Relaxed structures from a DFT study of these cases:
- bis(ethylcyclopentadienyl)ruthenium adsorbed on a full inhibitor layer of aniline (bound by aniline + OH* → C6H6N* + H2O; 3.8 per nm²) on a disordered RuO2 layer on Ru(0001), with 3.8 OH per nm² (a model of ruthenium's native oxide)
- the reaction Ru(EtCp)2 → C14H17Ru* + H* (by C-H scission, on the surface's metal atoms; Ru(EtCp)2 = bis(ethylcyclopentadienyl)ruthenium) at a full inhibitor layer of aniline (bound by aniline + OH* → C6H6N* + H2O; 3.8 per nm²) on a disordered RuO2 layer on Ru(0001), with 3.8 OH per nm² (a model of ruthenium's native oxide)
- the reaction [C6H5N]H* + Ru(EtCp)2 → [C6H5N]Ru(EtCp)* + EtCpH (Ru(EtCp)2 = bis(ethylcyclopentadienyl)ruthenium) at a full inhibitor layer of aniline (bound by aniline + OH* → C6H6N* + H2O; 3.8 per nm²) on a disordered RuO2 layer on Ru(0001), with 3.8 OH per nm² (a model of ruthenium's native oxide)
- bis(ethylcyclopentadienyl)ruthenium adsorbed on a full inhibitor layer of aniline (bound by aniline + OH* → C6H6N* + H2O; 3.8 per nm²), less one molecule per cell, on a disordered RuO2 layer on Ru(0001), with 3.8 OH per nm² (a model of ruthenium's native oxide)
- the reaction Ru(EtCp)2 → C14H17Ru* + H* (by C-H scission, on the surface's metal atoms; Ru(EtCp)2 = bis(ethylcyclopentadienyl)ruthenium) at a full inhibitor layer of aniline (bound by aniline + OH* → C6H6N* + H2O; 3.8 per nm²), less one molecule per cell, on a disordered RuO2 layer on Ru(0001), with 3.8 OH per nm² (a model of ruthenium's native oxide)
- the reaction O-H* + Ru(EtCp)2 → O-Ru(EtCp)* + EtCpH (Ru(EtCp)2 = bis(ethylcyclopentadienyl)ruthenium) at a full inhibitor layer of aniline (bound by aniline + OH* → C6H6N* + H2O; 3.8 per nm²), less one molecule per cell, on a disordered RuO2 layer on Ru(0001), with 3.8 OH per nm² (a model of ruthenium's native oxide)
- the reaction [C6H5N]H* + Ru(EtCp)2 → [C6H5N]Ru(EtCp)* + EtCpH (Ru(EtCp)2 = bis(ethylcyclopentadienyl)ruthenium) at a full inhibitor layer of aniline (bound by aniline + OH* → C6H6N* + H2O; 3.8 per nm²), less one molecule per cell, on a disordered RuO2 layer on Ru(0001), with 3.8 OH per nm² (a model of ruthenium's native oxide)

They can include metastable forms and reference structures, such as a clean host or a free molecule. Learned potentials proposed many of the starting structures, and made any amorphous part.

A slab (C37H39N5O30Ru92, net moment 3.4 μB), relaxed in r2SCAN+rVV10 with the first 25 atoms held:
203
Lattice="13.485 0 0 -6.7425 11.6784 0 0 0 30" pbc="T T F"
Ru 1.348 0.779 6
Ru 4.045 0.779 6
Ru 6.742 0.779 6
Ru 9.439 0.779 6
Ru 12.136 0.779 6
Ru 0 3.114 6
Ru 2.697 3.114 6
Ru 5.394 3.114 6
Ru 8.091 3.114 6
Ru 10.788 3.114 6
Ru -1.349 5.45 6
Ru 1.348 5.45 6
Ru 4.045 5.45 6
Ru 6.742 5.45 6
Ru 9.439 5.45 6
Ru -2.697 7.786 6
Ru 0 7.786 6
Ru 2.697 7.786 6
Ru 5.394 7.786 6
Ru 8.091 7.786 6
Ru -4.046 10.121 6
Ru -1.349 10.121 6
Ru 1.348 10.121 6
Ru 4.045 10.121 6
Ru 6.742 10.121 6
Ru 5.38 1.553 8.035
Ru -1.355 3.898 8.046
Ru 1.339 3.898 8.027
Ru 4.024 3.901 8.039
Ru 6.744 3.877 8.025
Ru 9.43 3.877 8.01
Ru -2.675 6.229 8.026
Ru -0.024 6.245 8.038
Ru 2.721 6.242 8.042
Ru 8.087 6.25 8.041
Ru -1.354 8.566 8.044
Ru 1.354 8.568 8.036
Ru 6.744 8.556 8.027
Ru -5.377 10.916 8.043
Ru -2.706 10.906 8.036
Ru 0.006 1.545 8.077
Ru 8.104 1.546 8.076
Ru 10.796 1.532 8.069
Ru 2.676 1.566 8.08
Ru 5.404 6.228 8.055
Ru -4.043 8.553 8.059
Ru 4.081 8.591 8.086
Ru 0.001 10.893 8.051
Ru 2.713 10.873 8.08
Ru 5.396 10.913 8.072
Ru 9.45 5.441 10.025
Ru 1.334 5.523 10.026
Ru 6.682 0.756 10.106
Ru 5.442 3.071 10.076
Ru 10.697 3.054 10.069
Ru -0.052 3.188 10.081
Ru 6.781 5.377 10.072
Ru 4.09 5.469 10.124
Ru -2.698 7.73 10.104
Ru -0.024 7.806 10.107
Ru 2.772 7.797 10.106
Ru 1.254 10.04 10.134
Ru -3.959 10.073 10.12
Ru -1.299 10.151 10.12
Ru 6.824 10.202 10.06
Ru 1.331 0.817 10.193
Ru 9.457 0.84 10.194
Ru 12.186 0.847 10.208
Ru 4.03 0.871 10.152
Ru 8.105 3.024 10.181
Ru 2.568 3.167 10.162
Ru -1.31 5.45 10.199
Ru 5.429 7.707 10.176
Ru 8.161 7.782 10.161
Ru 4.239 10.074 10.291
O 2.583 10.766 11.398
O 9.429 2.392 11.631
O -0.709 4.253 11.801
O 9.551 5.112 11.921
O -2.938 9.822 11.902
O 6.478 0.779 12.017
O 1.135 6.049 11.99
O 4.014 1.395 12.067
O 2.214 3.432 12.135
O 6.901 4.859 12.073
O 5.641 7.454 12.14
O 2.937 7.997 12.088
O 1.333 0.998 12.244
O 12.028 1.226 12.155
O 4.061 5.356 12.225
O 8.407 7.592 12.205
O 5.087 9.998 12.244
Ru 6.64 2.794 12.347
Ru 4.175 3.334 12.279
Ru 6.842 8.958 12.257
Ru 6.504 11.431 12.403
Ru -3.875 11.557 12.457
Ru -0.323 7.455 12.644
Ru 1.593 9.377 12.647
Ru -3.045 7.972 12.679
Ru -0.947 10.488 12.716
Ru -2.16 5.465 12.763
O -5.431 10.317 12.959
Ru 0.855 4.511 13.153
Ru 2.61 6.417 13.241
Ru 8.238 5.727 13.255
Ru 5.713 5.895 13.348
O -1.436 8.709 13.541
O 10.871 3.769 13.641
Ru 9.073 3.016 13.74
O 5.408 3.81 13.741
O 0.652 10.645 13.684
H 7.58 0.97 13.791
O -0.546 5.831 13.816
O 1.211 7.838 13.814
O -3.446 6.471 13.873
H 4.41 7.956 13.853
O 7.387 1.913 13.994
O 0.095 3.027 14.014
N -2.477 11.346 13.99
Ru 11.974 2.117 14.071
H 4.646 0.594 14.189
O 10.073 1.408 14.191
H 3.116 4.079 14.23
N 4.294 7.058 14.334
N 12.61 0.155 14.428
O 7.026 6.694 14.449
N 2.394 4.753 14.501
H -4.279 9.396 14.502
H 5.005 11.288 14.474
O 8.285 4.393 14.68
H 1.349 1.425 15.137
C -2.639 10.611 15.188
C -3.554 9.562 15.293
H 2.718 8.859 15.438
C 6.658 11.56 15.558
C 4.203 7.326 15.727
C 1.058 0.642 15.829
N 11.482 2.557 15.902
C 2.332 4.723 15.902
H 3.723 3.088 16
H 6.727 1.951 16.147
Ru 9.698 2.024 16.118
H -2.359 5.159 16.079
H 0.964 6.366 16.08
H 5.659 0.029 16.178
C 3.338 8.337 16.16
H 5.395 9.952 16.235
H 5.623 5.836 16.322
C -1.803 10.902 16.269
C -3.607 8.796 16.449
H -4.325 7.985 16.507
C 6.268 10.559 16.454
C 3.12 3.785 16.577
C 1.574 5.648 16.617
C 4.954 6.617 16.661
C 7.545 1.875 16.844
C -1.465 3.381 16.896
C -1.849 4.728 16.934
H 1.233 11.374 16.923
C 1.757 0.434 17.007
C 8.214 0.702 17.24
H 2.624 1.044 17.224
H 8 4.04 17.224
C 8.25 3.003 17.392
C -1.874 10.148 17.428
C 3.233 8.63 17.51
C -2.772 9.087 17.52
C 6.972 10.365 17.633
H 2.525 9.382 17.835
H -0.453 1.783 17.909
C -5.402 11.15 17.921
C -0.772 2.816 17.971
C 3.167 3.784 17.962
C 1.659 5.658 17.997
C 4.86 6.939 18.009
C 9.321 1.078 18.082
C -1.66 5.451 18.1
H -1.985 6.483 18.135
H 3.883 11.071 18.106
C 9.309 2.504 18.201
H 6.644 9.594 18.322
H -1.223 10.388 18.262
C 4.005 7.945 18.441
H -2.84 8.513 18.437
H 3.788 3.062 18.481
H 1.107 6.404 18.554
C 2.446 4.732 18.675
H 5.452 6.384 18.727
C 10.278 0.174 18.784
H 10.011 3.092 18.774
H -4.85 11.001 18.842
H 11.16 0.75 19.072
C -0.602 3.554 19.134
C -1.075 4.858 19.217
H 3.92 8.175 19.497
H 2.499 4.756 19.757
H 2.021 10.632 19.764
H -0.106 3.098 19.983
C 2.901 11.223 20.027
H -0.959 5.422 20.135
H 3.613 10.568 20.532
H 9.326 0.313 20.734
